DFT results

Compound  Space group  Case  Method  Median free path (heat carriers) [nm]  Median speed (heat carriers) [km/s]  Median lifetime (heat carriers) [ps]
orthorhombic GaAgSeS  I212121  temp. 300 K  r²SCAN  3.2  1.4  2.0